First-principles data

bare β-Ga2O3(010), reaction Hf(NMe2)4 → Hf(NMe2)3* + NMe2* (dissociative adsorption), 1.37 nm² cell | RPBE//r2SCAN+rVV10 (remark: r2SCAN+rVV10 missed its lab check on barriers; a lower path may exist; the saddle may be that of another motion) | E$_{a}$ (relative to the adsorbed state): 0.10 eV | relative energy of the transition state (zero = separated reactants): -1.15 eV | E$_{a}$,rev: 1.89 eV
Si(100)-(2×1):H with one H on each dimer atom, etch step (*O)2(*SiH)SiF + HF(g) → (*O)2SiF2 + *SiH2 (HF breaking the Si-Si dimer bond; O inserted in two of its back bonds), lateral cell area of 1.18 nm² | ωB97M-V//r2SCAN+rVV10 (remark: r2SCAN+rVV10 missed its lab check on barriers) | activation energy E$_{a}$, referenced to the adsorbed state: 1.77 eV | apparent activation barrier relative to the separated reactants: 1.49 eV | reverse reaction barrier: 3.51 eV
amorphous HfO$_{2}$ surface with an OH density of 6.7 nm⁻², reaction O-H* + Hf(NO3)4 → O-Hf(NO3)3* + HNO3, lateral cell area: 1.19 nm² | r2SCAN+rVV10 (remark: this method missed its lab check on barriers; a lower, reacted state exists; one patch of a glass that a learned potential made) | activation energy E$_{a}$ referenced to the adsorbed state: 0.96 eV
amorphous SiO$_{2}$ surface with an OH density of 4.1 nm⁻², reaction C2H2N3* + H* → triazole at a full inhibitor layer of 1,2,4-triazole (bound by triazole + OH* → C2H2N3* + H2O; 3.4 per nm²), lateral cell area: 1.45 nm² | rev-vdW-DF2//r2SCAN+rVV10 (remark: r2SCAN+rVV10 missed its lab check on layers' densities and losses; a lower path may exist; one patch of a glass that a learned potential made; the products lie above the transition state; the slab has a lower form) | activation energy: 0.91 eV
otherwise clean Si(001)-2×1 in which one As atom sits in the nearest like top site that has no bond to the site, reaction Cl* + H* → HCl(g) (recombinative desorption) at the two atoms of one dimer (Si-Cl and Si-H), 2.36 nm² slab cell | rev-vdW-DF2//r2SCAN+rVV10 (remark: r2SCAN+rVV10 missed its lab check on barriers; the saddle may be that of another motion) | activation barrier: 2.54 eV | reverse reaction barrier relative to the adsorbed product state: 0.07 eV | energetic span of the reaction path, desorption included (largest rise from any state to a later one): 2.69 eV
Si0.5Ge0.5(100)-(2×1), with one F on each dimer atom, etch step F(g) → F (on its neighbour Ge), with none of the surface's bonds parted (the first reaction of F• near the Ge-Ge back bond of (*Ge)GeF3; once the site has reacted with 2 F2), 1.22 nm² cell | RPBE//r2SCAN+rVV10 (remark: r2SCAN+rVV10 missed its lab check on barriers; a barrierless path may exist; a lower path may exist; another bond may react more easily; its electronic state is in doubt; one random arrangement of the alloy; semilocal DFT tends to lower or remove radicals' barriers; the etchant has already bound at the start; the saddle may be that of another motion) | activation energy from the initial state: 0.70 eV | apparent activation barrier relative to the separated reactants: -2.73 eV
(0001) surface of β-Si$_{3}$N$_{4}$ terminated by OH (6.0 nm⁻²) and NH (6.0 nm⁻²), etch step (*N)2(*NH)SiF + HF(g) → (*N)2SiF2···*NH2 (HF adding across the Si-N back bond (to *NH), with a neighbouring group of the surface as the proton's relay), periodic slab with a lateral area of 1.50 nm² | HSE06-D3(BJ)//r2SCAN+rVV10 (remark: r2SCAN+rVV10 missed its lab check on barriers; the surface is metastable, as it has a lower form) | forward barrier from the adsorbed state: 1.31 eV | transition state energy E$_{TS}$ referenced to the free reactants: 0.80 eV | E$_{a}$,rev: 0.46 eV
amorphous Al$_{2}$O$_{3}$ surface with an OH density of 7.2 nm⁻², reaction OctSH → C8H17S* + H* (by S-H scission; OctSH = 1-octanethiol), lateral cell area: 2.22 nm² | HSE06-D3(BJ)//r2SCAN+rVV10 (remark: r2SCAN+rVV10 missed its lab check on barriers; one patch of a glass that a learned potential made; the slab has a lower form) | activation energy E$_{a}$ referenced to the adsorbed state: 0.66 eV | ΔE$_{TS}$ (vs. separated reactants): -0.75 eV
pristine Cu(111), reaction [C5H4N]* + MoO2Cl2 → Cl* + [C5H4N]MoO2Cl* at a full inhibitor layer of pyridine (bound by pyridine → C5H4N* + ½ H2; 4.7 per nm²), lateral cell area: 1.48 nm² | r2SCAN+rVV10 (remark: not checked against measurements; from a constrained structure, not a true saddle; the adsorbed precursor is ionized, so this holds only at about one per cell) | activation energy E$_{a}$ referenced to the adsorbed state: 1.53 eV
otherwise hydrogen-terminated Ge(001) 2x1 surface, reaction SiH3CH3(g) → SiH3* + CH3* (dissociative adsorption) at the two atoms of one dimer (bare Ge and bare Ge), 2.56 nm² slab cell | rev-vdW-DF2//r2SCAN+rVV10 (remark: r2SCAN+rVV10 missed its lab check on barriers) | E$_{a}$ (relative to the adsorbed state): 1.59 eV | relative energy of the transition state (zero = separated reactants): 1.15 eV | E$_{a}$,rev: 2.37 eV | E$_{a}$,overall (largest energy increase from any state to a later one): 1.59 eV
amorphous Ta$_{2}$O$_{5}$ surface with an OH density of 4.7 nm⁻², reaction Mo(NMe2)4 → Mo(NMe2)3* + NMe2* (with one of the surface's OH2 pulled off it and onto the Mo in the product's settled form; Mo(NMe2)4 = tetrakis(dimethylamido)molybdenum), lateral cell area: 1.27 nm² | HSE06-D3(BJ)//r2SCAN+rVV10 (remark: r2SCAN+rVV10 missed its lab check on barriers; from a constrained structure, not a true saddle; one patch of a glass that a learned potential made; the slab has a lower form) | activation energy E$_{a}$ referenced to the adsorbed state: 0.00 eV | ΔE$_{TS}$ (vs. separated reactants): -1.53 eV
clean (100) surface of TiN, reaction MoCl5 → MoCl4* + Cl* at a full inhibitor layer of butyltrihydroxysilane (bound by Si(nBu)(OH)3 → SiC4H11O3* + ½ H2; 5.6 per nm²), less one molecule per cell,, lateral cell area: 1.78 nm² | r2SCAN+rVV10 (remark: not checked against measurements; an unconfirmed saddle; the adsorbed precursor is ionized, so this holds only at about one per cell) | activation energy E$_{a}$ referenced to the adsorbed state: 0.19 eV
pristine Mo(110) surface, reaction N2H4 → NHNH2* + H* (dissociative adsorption), 1.12 nm² slab cell | rev-vdW-DF2//r2SCAN+rVV10 (remark: r2SCAN+rVV10 missed its lab check on barriers) | E$_{a}$ (relative to the adsorbed state): 0.58 eV | relative energy of the transition state (zero = separated reactants): -1.16 eV | E$_{a}$,rev: 1.83 eV
native copper oxide modeled as Cu$_{2}$O(100) with 5.6 bridging OH nm⁻², reaction O-H* + butanal → O-(butanal·H)*, lateral cell area: 1.43 nm² | optB88-vdW//r2SCAN+rVV10 (remark: r2SCAN+rVV10 missed its lab check on barriers) | activation energy E$_{a}$ referenced to the adsorbed state: 1.47 eV | ΔE$_{TS}$ (vs. separated reactants): 0.70 eV
pristine Co(0001), reaction Ru(C6H6)(chd) → C12H13Ru* + H* (by C-H scission; Ru(C6H6)(chd) = (benzene)(1,3-cyclohexadiene)ruthenium), lateral cell area: 0.84 nm² | optB88-vdW//r2SCAN+rVV10 (remark: r2SCAN+rVV10 missed its lab check on barriers; a higher saddle may lie on the way; crowded by its periodic images; the adsorbed molecule has a nearly broken bond) | activation energy E$_{a}$ referenced to the adsorbed state: 1.16 eV
a-Na$_{2}$Si$_{2}$O$_{5}$, reaction Na-O + H2O → Na-OH + H-O of one molecule with one Na-O bond, attack at Na in 5-fold O coordination, breaking a typical 2.23 Å bond to O, which has 1 Si and 3 Na nearest neighbors and bond angles of 97°, 97° and 134° with that bond | PBE0-D3(BJ) on r2SCAN+rVV10 geometries (remark: barely checked against measurements; a learned potential made the glass; other bonds change too; probably about 0.2 eV too low, to judge by coupled cluster on molecules; the search is unsure in glasses with a metal; includes the molecule's move from another atom, where it may react more easily; the attacked bond doesn't fully break) | barrier to reaction from the molecule's energetically most favourable state beside the bond: 1.71 eV
pristine Pt(111), reaction AcOH → C2H3O2* + H* (by C-H scission; AcOH = acetic acid), lateral cell area: 1.07 nm² | RPBE//r2SCAN+rVV10 (remark: r2SCAN+rVV10 missed its lab check on barriers; its electronic state is in doubt) | activation energy E$_{a}$ referenced to the adsorbed state: 1.37 eV | ΔE$_{TS}$ (vs. separated reactants): 1.44 eV
bare TiO$_{2}$ anatase (101), etch step *Ti + *OH + HF(g) → *Ti-F + H2O(g) (HF turning OH into H2O; once the site has reacted with 1 HF), lateral cell area of 1.16 nm² | r2SCAN+rVV10 (remark: not checked against measurements; the barrier may be largely the molecule's release from another site) | activation energy E$_{a}$, referenced to the adsorbed state: 0.38 eV | apparent activation barrier relative to the separated reactants: -0.46 eV | activation energy of the reverse reaction, measured from the adsorbed products: 0.55 eV
chlorine-terminated Si(001)-2×1 surface, in-plane strain −1.5% (positive = tensile), reaction Sn (second layer) + Si (top layer) → Sn (top layer) + Si (second layer) (direct exchange between the top two layers; the two bonded atoms swap places directly, with no adatom or vacancy to help), 2.29 nm² slab cell | RPBE//r2SCAN+rVV10 (remark: not checked against measurements) | activation barrier: 2.31 eV | E$_{a}$,rev: 2.43 eV | E$_{a}$,overall (largest energy increase from any state to a later one): 2.40 eV
GaN(0001) with co-adsorbed H on surrounding sites, reaction CH3* + H* → CH4(g) (recombinative desorption) at two neighbouring top atoms (In-CH3 and Ga-H), three-quarters of the surface atoms H-terminated, A = 1.05 nm² per cell | ωB97M-V//r2SCAN+rVV10 (remark: r2SCAN+rVV10 missed its lab check on barriers) | activation barrier: 2.94 eV | reverse reaction barrier relative to the adsorbed product state: 1.90 eV
wz-CoO(0001) with 5.7 bridging OH nm⁻², as a model of the native oxide on cobalt, reaction MoCl5 → MoCl4* + Cl* at a full inhibitor layer of acetic acid (bound by AcOH + OH* → C2H3O2* + H2O; 5.7 per nm²), lateral cell area: 1.40 nm² | rev-vdW-DF2//r2SCAN+rVV10 (remark: not checked against measurements; a higher saddle may lie on the way; from a constrained structure, not a true saddle; its electronic state is in doubt; the adsorbed precursor is ionized, so this holds only at about one per cell; the constraint may raise the top; this method nearly closes the oxide's gap) | activation energy E$_{a}$ referenced to the adsorbed state: 2.90 eV
otherwise clean Al0.25Ga0.75N(10-10), reaction Mg(C5H5)2(g) + NH2* → NH(MgC5H5)* + C5H6(g) (exchange with a surface group; the two bonds swap partners) at a surface Ga atom, a neighbouring N bears H, 1.29 nm² cell | r2SCAN+rVV10 (remark: not checked against measurements; a higher saddle may lie on the way; crowded by its periodic images; one random arrangement of the alloy; the saddle covers only a later part of the step) | activation energy from the start of the reaction path: 1.71 eV | relative energy of the transition state (zero = separated reactants): -1.78 eV | reverse reaction barrier relative to the adsorbed product state: 0.57 eV
clean AlN(0001)-(2×2) surface with Al adatoms, reaction Al(CH3)3(g) → Al(CH3)2* + CH3* (dissociative adsorption; Al(CH3)2 goes to the Al rest atom and CH3 to the Al adatom) at an adatom and the nearest rest atom (bare Al and bare Al), periodic cell with a 1.00 nm² cross section | r2SCAN+rVV10 (remark: this method missed its lab check on barriers; a lower path may exist; no saddle was found) | activation barrier (from the start of the path): 0.00 eV
hydroxylated monoclinic ZrO$_{2}$($\bar{1}$11) with 4.5 bridging OH nm⁻², reaction Mo(CO)6 → MoC6O6* (in which its C bonds to the surface's O), lateral cell area: 1.33 nm² | optB88-vdW//r2SCAN+rVV10 (remark: r2SCAN+rVV10 missed its lab check on barriers) | activation energy E$_{a}$ referenced to the adsorbed state: 0.87 eV | ΔE$_{TS}$ (vs. separated reactants): 0.15 eV